First-principles data

Task: estimate the DFT-HSE06 result for Al2GeS4 in C2/m.
Answer: theoretical band-gap energy 0.9 eV

Task: estimate the DFT-HSE06 result for chalcopyrite CuGaSe2.
Answer: theoretical band-gap energy 1.4 eV
In experiments on CuGaSe2 (I-42d), the band gap is 1.68 eV (chalcopyrite, 300 K).

Task: estimate the GW (G0W0@r2SCAN) result for Rb2AgVS4 in Fddd.
Answer: theoretical band-gap energy 2.8 eV

Q: What does DFT-HSE06 give for CaSb2F12 in C2?
A: The theoretical band-gap energy is 7.2 eV.

Task: estimate the DFT-HSE06 result for LaSb3S6 in P2_1/m.
Answer: theoretical band-gap energy 1.6 eV

Task: estimate the DFT-HSE06 result for CdFe2O4 spinel ferrite.
Answer: theoretical band-gap energy 3.4 eV
In experiments on CdFe2O4 (Fd-3m), the band gap is 2.3 eV (n-type).

Q: What does DFT-r2SCAN give for RbPuF6 in R-3?
A: The theoretical band-gap energy is 1.6 eV.

Task: estimate the DFT-HSE06 result for C28H28CuN14 in P-1.
Answer: theoretical band-gap energy 3.4 eV

Task: estimate the DFT-HSE06 result for K2Ti2Sn2O7 in P-3m1.
Answer: theoretical band-gap energy 3.2 eV

Q: What does DFT-HSE06 give for MnC4H4O4·4H2O in P-1?
A: The theoretical band-gap energy is 5.3 eV.

Task: estimate the DFT-HSE06 result for Ca2FeAlO5 in Ima2.
Answer: theoretical band-gap energy 3.3 eV

Q: What does DFT-r2SCAN give for K2NaZnB5O10 in C2/c?
A: The theoretical band-gap energy is 4.7 eV.

Task: estimate the DFT-HSE06 result for Sr5Cr3O12F in P2_1.
Answer: theoretical band-gap energy 2.3 eV

Task: estimate the DFT-HSE06 result for BiCrGeO6 in P4_2nm.
Answer: theoretical band-gap energy 1.8 eV

Q: What does DFT-HSE06 give for PbIr4S8 in C2?
A: The theoretical band-gap energy is 0.5 eV.

Q: What does DFT-HSE06 give for Ca2GdTaO6 in Pc?
A: The theoretical band-gap energy is 6.0 eV.

Task: estimate the DFT-HSE06 result for CsSnSbF6 in P3.
Answer: theoretical band-gap energy 5.3 eV

Task: estimate the r2SCAN+rVV10 result for C20H18FeO in P2_1.
Answer: theoretical band-gap energy 2.6 eV

Q: What does DFT-HSE06 give for KCu2F8 in I422?
A: The theoretical band-gap energy is 0.0 eV.

Task: estimate the DFT-HSE06 result for CaAuO2 in C2/m.
Answer: theoretical band-gap energy 2.3 eV

Task: estimate the r2SCAN+rVV10 result for C24H28Ni2 in P-1.
Answer: theoretical band-gap energy 0.8 eV

Task: estimate the DFT-HSE06 result for CsNa3Sr4Cl12 in Im-3.
Answer: theoretical band-gap energy 6.5 eV

Q: What does DFT-r2SCAN give for Y3Mn2Sn7 in Cmmm?
A: The theoretical band-gap energy is 0.0 eV.

Task: estimate the DFT-HSE06 result for Cu3AuS2 in R-3m.
Answer: theoretical band-gap energy 2.7 eV